[r2SCAN meta-GGA] amorphous In-Ga-Zn oxide (In:Ga:Zn = 3:1:1), Zn atom (bonded to 4 O; to 5 O without the defect; 2.47 Å from the defect) at an O vacancy holding one H (charge -1; as H on metal; the missing O was bonded to 2 In and 2 Zn; nearest metals Zn at 1.7 Å, Zn at 1.9 Å, In at 2.4 Å, Zn at 2.5 Å and Ga at 3.2 Å) (remark: such values missed their lab check; a learned potential made the glass; it may ionize in a larger cell; metals trap two of the electrons, and in HSE06 such forms are almost never as stable as charge +1; includes a lasting rearrangement of the glass): quadrupole coupling C_Q of ⁶⁷Zn = 8.9 MHz, field-gradient asymmetry η = 0.86
[binary-encounter-Bethe (BEB) theory on Hartree-Fock orbitals with an ωB97M-V threshold] gaseous GaPhCl2, name: dichloro(phenyl)gallium (remark: this method missed its lab check): peak total electron-impact ionization cross section = 20.4 Å²
[HSE06 on r²SCAN geometries] amorphous phase of In-Ga-Zn-O with 3:2:1 cation stoichiometry, H atom (neighbours Ga at 1.53 Å (which has 3 O), In at 2.32 Å (6 O); nearest O at 2.26 and 2.78 Å) at interstitial H (charge -1; as H on metal; nearest metals Ga at 1.5 Å, In at 2.3 Å, Ga at 3.4 Å, Ga at 3.7 Å and Zn at 3.8 Å) (remark: such values missed their lab check, which had only other elements; a learned potential made the glass; usually not the lowest form at this charge; includes a lasting rearrangement of the glass): quadrupole coupling C_Q of ²H = 0.087 MHz, field-gradient asymmetry η = 0.12
[RPBE ΔSCF on r²SCAN+rVV10 geometries] structurally distorted (100)-oriented cubic TaN with a bare surface, surface Ta atom (bonded to 5 N, and to N of the adsorbate; 0.6 Å below the adsorbate-free surface's top heavy atom) beside intact adsorbed NMe3, adsorption density 0.65 nm⁻² (remark: its lab check passed, but had no case like this; the thin slab distorts; the surface is metastable, as it has a lower form; the slab is probably too thin, so it may be 0.4 eV off; its calibration, in a metal, may not carry over): core-level Ta 4f7/2 binding energy (from the Fermi level, calibrated to one measured line) = 23.79 eV
[LC-ωPBE-D3(BJ)/SMD//B3LYP-D4] Cd-S bond breaking by H2O in the water-solvated Cd(OH)(H₂O)₂-SH cluster model of CdS, 3 extra explicit H2O, pure water, hydrolysis reaction (remark: this method missed its lab check; the change with temperature is unreliable; the metal has fewer neighbors than in many solids, so may react far more easily than its film; the metal may hold too few waters; ωB97M-V's barriers on metals are below measured ones): log10 of the Eyring rate per bond in s⁻¹ (80 °C, in pure water) = 2.3, log10 of the Eyring rate per bond in s⁻¹ (160 °C, in pure water) = 2.4
[transition-state theory on HSE06-D3(BJ)//r²SCAN+rVV10] β-Si3N4(0001) with 6.0 NH2 and 6.0 NH per nm², reaction N-Zr(NEtMe)3* + N2H4 → N-Zr(NEtMe)2(NHNH2)* + HNEtMe (co-reactant's ligand exchange; following N-H* + Zr(NEtMe)4 → N-Zr(NEtMe)3* + HNEtMe; the grafted Zr is bonded to one NH and one NH2 of the surface), 1.50 nm² cell (remark: r2SCAN+rVV10 missed its lab check on barriers): log10 of the rate constant of crossing the barrier in s⁻¹ (from the adsorbed state, 100 °C) = -2.7, log10 of the rate constant of crossing the barrier in s⁻¹ (from the adsorbed state, 200 °C) = 0.6, log10 of the rate constant of crossing the barrier in s⁻¹ (from the adsorbed state, 300 °C) = 2.8, log10 of the rate constant of crossing the barrier in s⁻¹ (from the adsorbed state, 400 °C) = 4.3
[HISS] Ga_As substitutional defect near the Al₂O₃/In₀.₅Ga₀.₅As(110) interface, 5.1 Å into the In0.5Ga0.5As from interface 1, the upper (110) face of In0.5Ga0.5As against Al2O3, at a site bonded to 2 Ga + 2 In, Fermi level at the VBM of In0.5Ga0.5As, against α-Ga and grey As (remark: one site in one model; a hybrid's energy for a metal is a doubtful reference; not checked against measurements): formation energy (charge +2) = 2.80 eV, formation energy (charge +1) = 2.59 eV, formation energy (charge 0) = 2.61 eV, formation energy (charge -1) = 2.97 eV, formation energy (charge -2) = 3.70 eV
[LAK on r²SCAN geometries] amorphous phase of In-Ga-Zn-O with 1:3:2 cation stoichiometry, nearest metal to an H on metal at an O vacancy holding one H (charge +1) (remark: such values missed their lab check; a learned potential made the glass; some sites include a lasting rearrangement of the glass): size of the quadrupole coupling C_Q of ⁷¹Ga (mean over 18 sites where that is Ga) = 17.6 MHz, size of the quadrupole coupling C_Q of ⁷¹Ga (lowest of 18 sites where that is Ga) = 8.0 MHz, size of the quadrupole coupling C_Q of ⁷¹Ga (highest of 18 sites where that is Ga) = 26.7 MHz, scatter (1σ) of the size of the quadrupole coupling C_Q of ⁷¹Ga (over 18 sites where that is Ga) = 5.0 MHz, size of the quadrupole coupling C_Q of ⁷¹Ga (mean over the 14 sites where it's bonded to 3 O and 1 H) = 17.4 MHz